{"formula": "β-Si3N4(0001) covered with NH2 (6.0 nm⁻²) and NH (6.0 nm⁻²)", "case": "gain peak (mostly the antisymmetric Si-N stretch of N bonded to Hf and two Si) in the infrared difference spectrum (after less before, reacting groups only, field normal to the surface, 20 cm-1 line width) of the step N-H* + N-HfCl3* → (N)2HfCl2* + HCl (earlier: HfCl4 binds at N-H and loses Cl as HCl), 1.5 nm² cell", "xc": "r²SCAN+rVV10", "remark": "not checked against measurements; the product may have lower forms", "infrared intensity gained (per cell, as that of one line of the same height) [km/mol]": 51}
{"formula": "CuAl2", "sg": "I4/mcm", "case": "Ru on Cu's site, θ phase structure, 96-site supercell", "xc": "r2SCAN", "magnetic moment of Ru [μB]": 0.00}
{"formula": "cubic gallium phosphide", "case": "Sb_Ga center, charge +2, atom: Sb with 4 P at 2.49 Å, part of the defect", "xc": "HSE06 ΔSCF on r²SCAN geometries", "remark": "such values missed their lab check, which had only other elements; one k-point can split like atoms by about 0.3 eV", "core-level Sb 3d binding-energy shift (relative to Sb on Ga's site at charge 0) [eV]": 1.93}
{"formula": "Mo replacing Ni at the Σ9 (221) symmetric tilt boundary about [1-10] in CsCl-type NiAl", "case": "one solute atom per 0.74 nm²", "xc": "r2SCAN", "remark": "not checked against measurements", "segregation energy from a substitutional site in bulk NiAl (negative if bound) (most stable site) [eV]": -0.51}
{"formula": "reaction Ir(EtCp)(cod)* → Ir(cod)* + (EtCp)* on Ir(211) precovered with 7.7 CO per nm²", "case": "1.82 nm² cell, cod: 1,5-cyclooctadiene", "xc": "optB88-vdW//rev-vdW-DF2", "remark": "the same calculation in rev-vdW-DF2 missed its lab check on clean surfaces' barriers; any barrier to entering the layer is left out; DFT didn't follow the whole path", "energy of the transition state relative to the gas-phase reactant [eV]": -1.09}
{"formula": "amorphous ternary oxide containing indium and zinc in a mole ratio of 1 to 1", "case": "Zn atom (bonded to 4 O; 3.56 Å from the defect) at an O vacancy (charge +2; the missing O was bonded to 1 In and 2 Zn; nearest metals Zn at 2.0 Å, Zn at 2.1 Å, In at 2.2 Å, Zn at 3.4 Å and Zn at 3.6 Å)", "xc": "LAK on r²SCAN geometries", "remark": "such values missed their lab check; a learned potential made the glass", "quadrupole coupling C_Q of ⁶⁷Zn [MHz]": -27.5}
{"formula": "SiO2/Si0.5Ge0.5(001) stack with the Si0.5Ge0.5 coherently strained to silicon", "case": "O atom (bonded to 2 Si at 1.62 to 1.64 Å with an angle of 132°; 3.1 Å from the defect's centre; 2.9 Å into the amorphous SiO2 from the interface) at an O vacancy (charge 0; 0.2 Å into the Si0.5Ge0.5 from the interface) in a stack", "xc": "HSE06 ΔSCF", "remark": "atoms' shifts narrowly missed their lab check; one small model of the interface; the alloy is an ordered stand-in", "core-level O 1s binding-energy shift (relative to the mean line inside the amorphous SiO2 without the defect) [eV]": -0.15}
{"formula": "zincblende boron arsenide", "case": "Cr_B center, net spin 2 μB at charge +1 and 3 μB at charge 0", "xc": "HSE06", "remark": "may be a broken-symmetry spin state; such values missed their lab check", "relaxation energy (charge +1, from the geometry of charge 0) [eV]": 0.20, "Huang Rhys factor (charge +1, from the geometry of charge 0)": 13, "effective phonon energy (charge +1, along the +1/0 configuration coordinate) [meV]": 15, "relaxation energy (charge 0, from the geometry of charge +1) [eV]": 0.20, "Huang Rhys factor (charge 0, from the geometry of charge +1)": 13, "effective phonon energy (charge 0, along the +1/0 configuration coordinate) [meV]": 15}
{"formula": "bromine-assisted abstraction NH3* + Br* → NH2* + HBr* on Mo(321) precovered with 6.3 Br per nm²", "case": "1.11 nm² cell", "xc": "harmonic transition-state theory on RPBE//rev-vdW-DF2", "remark": "the layer rearranges into a higher form than its reference, and a lower one may exist", "log10 of the forward rate constant in s⁻¹ (200 °C, per site at unit coverages)": -4.1, "log10 of the forward rate constant in s⁻¹ (300 °C, per site at unit coverages)": -1.2, "log10 of the forward rate constant in s⁻¹ (400 °C, per site at unit coverages)": 0.9}
{"formula": "amorphous In-Ga-Zn-O (In:Ga:Zn = 5:1:6)", "case": "O atom (bonded to 2 In, 1 Ga and 1 Zn at 1.86 to 2.48 Å), defect-free, quenched sample 7", "xc": "r2SCAN", "remark": "such values missed their lab check; a learned potential made the glass", "quadrupole coupling C_Q of ¹⁷O [MHz]": 2.85, "field-gradient asymmetry η": 0.50}
{"formula": "amorphous ternary oxide containing gallium and zinc in a mole ratio of 2 to 1", "case": "O atom (neighbours Ga at 1.83 Å (which has 4 O), Ga at 1.84 Å (4 O), Zn at 1.94 Å (4 O); 2.25 Å from the defect) at an O vacancy (charge 0; the missing O was bonded to 2 Ga and 1 Zn; nearest metals Ga at 1.4 Å, Ga at 1.7 Å, Zn at 2.3 Å, Ga at 3.1 Å and Ga at 3.1 Å), 1 eV broadening, energy scale calibrated to ZnO's measured peak", "xc": "r²SCAN with a full core hole", "remark": "such values missed their lab check; a learned potential made the glass", "onset of the O K-edge absorption (where the cross-section reaches 0.25 Mb) [eV]": 532.68, "centroid of the O K-edge absorption (over 528 to 548 eV) [eV]": 538.89, "peak energy of the O K-edge absorption (1st of 2 peaks) [eV]": 535.3, "peak energy of the O K-edge absorption (2nd of 2 peaks) [eV]": 545.8}
{"formula": "Nb at the Ru(0001)/O-terminated α-quartz SiO2(0001) coincidence interface", "case": "one solute atom per 0.82 nm², matched at 13:4 surface cells, rotated by 13.9°, SiO2 strained by -0.9% and -0.9%", "xc": "r2SCAN", "remark": "not checked against measurements; an idealized interface, with no sites tried inside the SiO2; may depend strongly on the coverage", "segregation energy from a substitutional site in bulk Ru (negative if bound) (most stable site) [eV]": -2.36}
{"formula": "intermediate of the gas-phase silylation Ir(cod)Cp + SiH4 → Ir(SiH3)(cod) + CpH", "case": "singlet, whose only reacting bonds are the old Ir-C and the new Ir-Si; cod: 1,5-cyclooctadiene", "xc": "PBE0-D3(BJ)//ωB97X-D3(BJ)", "remark": "not checked against measurements", "enthalpy at 298 K relative to the separated reactants [kJ/mol]": 38.9}
{"formula": "2H-MoS2 (P63/mmc) substitutionally doped with osmium to 7.7×10²⁰ cm⁻³ (4.17% of the molybdenum sites)", "case": "bulk layered crystal, periodic array of neutral dopants, at the undoped r2SCAN+rVV10 lattice, site symmetry mm2, no spin-orbit coupling", "xc": "TASK on r²SCAN+rVV10 geometries", "remark": "not checked against measurements", "shift on doping of the lowest level into which the conduction band edge splits [eV]": -0.271, "spectral weight of the lowest level into which the conduction band edge splits [%]": 11, "shift on doping of the second-lowest level into which the conduction band edge splits [eV]": -0.018, "spectral weight of the second-lowest level into which the conduction band edge splits [%]": 65, "shift on doping of the third-lowest level into which the conduction band edge splits [eV]": 0.207, "spectral weight of the third-lowest level into which the conduction band edge splits [%]": 9}
{"formula": "amorphous Ga2O3", "case": "O atom (bonded to 3 Ga; 3.33 Å from the defect) at an O vacancy (charge 0; the missing O was bonded to 4 Ga; nearest metals Ga at 2.0 Å, Ga at 2.1 Å, Ga at 2.3 Å, Ga at 2.3 Å and Ga at 3.1 Å)", "xc": "r2SCAN", "remark": "not checked against measurements; a learned potential made the glass; with the core hole its sign may differ", "initial-state O 1s binding-energy shift (relative to its element's mean in the defect-free film) [eV]": 0.14, "initial-state O 1s binding-energy shift (relative to the same atom without the defect) [eV]": -0.10}
{"formula": "interstitial H near the interface of amorphous Al2O3 on amorphous SiO2", "case": "4.3 Å into the amorphous SiO2 from interface 2, bonded to 1 O at charge +1, bonded to 1 Si at charge -1", "xc": "HSE06", "remark": "one site in one model; its rebonding leaves an atom further out short of a bond; the H stays a proton, with its electrons on the stack's own atoms; its depth differs with its charge; this method missed its lab check", "effective correlation energy U (charge 0) [eV]": -1.13}
{"formula": "clean Si0.5Ge0.5(100)-p(2×2) with buckled dimers", "case": "Si atom (bonded to H and 3 C) of intact adsorbed SiHMe3, coverage 0.82 per nm²", "xc": "r²SCAN ΔSCF on r²SCAN+rVV10 geometries", "remark": "its lab check passed, but had no case like this; one random arrangement of the alloy", "initial-state part of the Si 2p3/2 shift (relative to the substrate's own line) [eV]": 0.51}
{"formula": "amorphous ternary oxide containing gallium and zinc in a mole ratio of 1 to 1", "case": "O atom (bonded to 2 Ga and 1 Zn; 3.17 Å from the defect) (the lower in shift of 2 such) at an O vacancy (charge +2; the missing O was bonded to 2 Ga and 1 Zn; nearest metals Ga at 1.9 Å, Zn at 2.0 Å, Ga at 2.7 Å, Ga at 3.3 Å and Zn at 3.4 Å)", "xc": "r2SCAN", "remark": "not checked against measurements; a learned potential made the glass; without the cell's charged background, about 0.2 eV higher per unit of positive charge; with the core hole its sign may differ", "initial-state O 1s binding-energy shift (relative to its element's mean in the defect-free film) [eV]": 0.28, "initial-state O 1s binding-energy shift (relative to the same atom without the defect) [eV]": 0.09}
{"formula": "amorphous In-Ga-Zn-O (In:Ga:Zn = 3:2:1)", "case": "O atom (bonded to 3 In and 1 Ga; 2.71 Å from the defect) at an O vacancy with one H 6.8 Å away (charge +1; as H on metal; the missing O was bonded to 2 In, 1 Ga and 1 Zn; the metals nearest to the vacant site are Zn at 1.9 Å, In at 1.9 Å, Ga at 2.3 Å, In at 2.5 Å and In at 3.4 Å)", "xc": "r2SCAN", "remark": "not checked against measurements; a learned potential made the glass; includes a lasting rearrangement of the glass; without the cell's charged background, about 0.2 eV higher per unit of positive charge; with the core hole its sign may differ", "initial-state O 1s binding-energy shift (relative to its element's mean in the defect-free film) [eV]": 0.51, "initial-state O 1s binding-energy shift (relative to the same atom without the defect) [eV]": 0.28}
{"formula": "first transition state in the aqueous oxidation of the Si-Si bond of SiH2-Si on an edge of a ten-atom cage cut from silicon and capped with H, as on a (100) face (a cluster model of silicon) by H2O2 with NH3", "case": "3 further explicit waters, etchant at 1 mol/L, its parts already together, multistep oxidation; at this point: Si-O forms", "xc": "ωB97M-V/SMD//B3LYP-D4", "Si-Si Wiberg bond order (bond to the leaving group)": 0.89, "intrinsic atomic orbital charge on the central Si [e]": 0.36, "intrinsic atomic orbital charge on the leaving Si [e]": -0.03, "Si-O Wiberg bond order (forming bond)": 0.16}
{"formula": "reaction ScCp3* → Sc(cyclo[CCHCHCHCH])Cp2* + H* on Al/Sc-terminated Al3Sc(111) precovered with 2.5 CH3CH(CH2)CH3 per nm²", "case": "2.03 nm² cell", "xc": "harmonic transition-state theory on RPBE//rev-vdW-DF2", "remark": "may be too fast, as any rise to the separated fragments isn't counted; the reactant is unbound in this method, so this means little", "log10 of the forward rate constant in s⁻¹ (200 °C)": -1.0, "log10 of the forward rate constant in s⁻¹ (300 °C)": 1.3, "log10 of the forward rate constant in s⁻¹ (400 °C)": 2.9}
{"formula": "amorphous In-Ga-Zn oxide (In:Ga:Zn = 2:1:2)", "case": "Zn atom (bonded to 4 O; 3.78 Å from the defect) at interstitial H (charge -1; as H on metal; nearest metals Zn at 1.6 Å, Ga at 2.9 Å, In at 3.0 Å, Zn at 3.0 Å and In at 3.5 Å)", "xc": "LAK on r²SCAN geometries", "remark": "such values missed their lab check; a learned potential made the glass; usually not the lowest form at this charge", "quadrupole coupling C_Q of ⁶⁷Zn [MHz]": -20.6}
{"formula": "interfacial Ag in the Ru(0001)/Ti-TiN(111) coincidence interface (Ti-terminated TiN)", "case": "one solute atom per 1.01 nm², matched at 16:13 surface cells, rotated by 13.9°, TiN strained by 0.3% and 0.3%", "xc": "PBEsol", "remark": "not checked against measurements; an idealized interface, with no sites tried inside the TiN", "segregation energy from a substitutional site in bulk Ru (negative if bound) (most stable site) [eV]": -0.79}
{"formula": "Ge(100)-(2×1), with one H on each dimer atom", "case": "etch step (*Ge)2(*GeH)GeCl + HCl(g) → (*Ge)2GeCl2 + *GeH2 (HCl breaking the Ge-Ge dimer bond), 1.28 nm² cell", "xc": "r²SCAN+rVV10", "remark": "its k-points omit Γ, so the gap may be too wide", "highest occupied level of the slab (before the step, relative to vacuum) [eV]": -5.23, "lowest unoccupied level of the slab (before the step, relative to vacuum) [eV]": -3.83}
{"formula": "hydroxylated (001) face of monoclinic-phase ZrO2 bearing 7.5 bridging OH groups per square nanometer", "case": "C atom (in C2H3O2; bonded to 2 O and C) of reacted acetic acid (split into C2H3O2 (on Zr) and H (on O)), coverage 0.93 per nm²", "xc": "r²SCAN on r²SCAN+rVV10 geometries", "remark": "other products may be lower", "Bader charge of C (ground state) [e]": 1.64}
{"formula": "a-In2O3", "case": "O atom (of a hydroxyl; neighbours In at 2.19 Å (which has 5 O), In at 2.31 Å (6 O), In at 2.47 Å (5 O); H at 0.974 Å; 0.97 Å from the defect) at interstitial H (charge +1; as a hydroxyl; nearest metals In at 2.6 Å, In at 2.7 Å, In at 3.1 Å, In at 3.3 Å and In at 3.4 Å)", "xc": "r2SCAN", "remark": "such values missed their lab check; a learned potential made the glass; includes a lasting rearrangement of the glass", "quadrupole coupling C_Q of ¹⁷O [MHz]": -5.94, "field-gradient asymmetry η": 0.60}
{"formula": "HF2⁻-induced splitting of Zr(OH)3-OZr(OH)3 (ZrO2 model cluster) at its Zr–O bond under aqueous conditions", "case": "1 further explicit water, etchant at 1 mol/L, a path on which the metal first binds the new group", "xc": "LC-ωPBE-D3(BJ)/SMD//B3LYP-D4", "remark": "this method missed its lab check; the metal has fewer neighbors than in many solids, so may react far more easily than its film; the metal may hold too few waters; with so few waters the barrier may be far off; ωB97M-V's barriers on metals are below measured ones; forms with a further bridge, which can be much lower, were left out", "Gibbs energy barrier at 25 °C (largest rise from the reactants or any minimum reached first) [kJ/mol]": 56.1, "log10 of the Eyring rate per bond in s⁻¹ (25 °C, 1 mol/L of etchant)": 3.0}
{"formula": "clean α-quartz SiO2(0001) with its dangling bonds closed by Si-O-Si linkages", "case": "reaction Ta(NMe2)5 → Ta(NMe2)4* + NMe2* (dissociative adsorption), 1.44 nm² cell", "xc": "r²SCAN+rVV10", "remark": "charges from the smooth valence density", "total Bader charge of the atoms that came from the gas (at the transition state) [e]": 0.09}
{"formula": "hydroxyl-terminated wurtzite ZnO(0001) with bridging OH at a surface density of 5.6 nm⁻²", "case": "O atom (in CHO2; bonded to C, and to Zn of the surface; one of 2 alike) of the adsorbed product of the step OH* + HCOOH → O2CH* + H2O, coverage 0.92 per nm²", "xc": "r²SCAN+rVV10", "remark": "the slab has an unscreened polarization field; the product may have lower forms", "bond length O-C [Å]": 1.25, "bond length O-Zn (to the surface) [Å]": 2.02, "height above the adsorbate-free surface's top heavy atom [Å]": 0.6}
{"formula": "CdF2(111) facet", "case": "reaction Cd* + 2 F* + 2 SiCl4(g) → Cd vacancy + CdCl2(g) + 2 SiFCl3(g) at a top Cd atom (originally bonded to 7 F), 1.50 nm² cell", "xc": "ωB97M-V//r²SCAN+rVV10", "remark": "r2SCAN+rVV10 missed its lab check on which materials etch", "overall reaction energy per atom removed [eV]": 1.94}
{"formula": "O on N's site with added H near the interface of Al2O3 on GaN(0001)", "case": "4.1 Å into the GaN from interface 1, the Ga face, (0001), of GaN against Al2O3", "xc": "TASK", "remark": "one site in one model; a metastable level in HSE06; the passivant doesn't stay bonded at the defect; the same calculation in HSE06 missed its lab check", "transition level above valence band of GaN (+1/0) [eV]": 0.43}
{"formula": "O vacancy near the interface of amorphous SiO2 on monolayer MoS2", "case": "7.5 Å into the amorphous SiO2 from interface 1, at a site bonded to 2 Si", "xc": "r²SCAN+rVV10", "remark": "one site in one model; one charge is only metastable; the same calculation in HSE06 missed its lab check", "transition level above valence band of monolayer MoS2 (+1/0) [eV]": -1.62}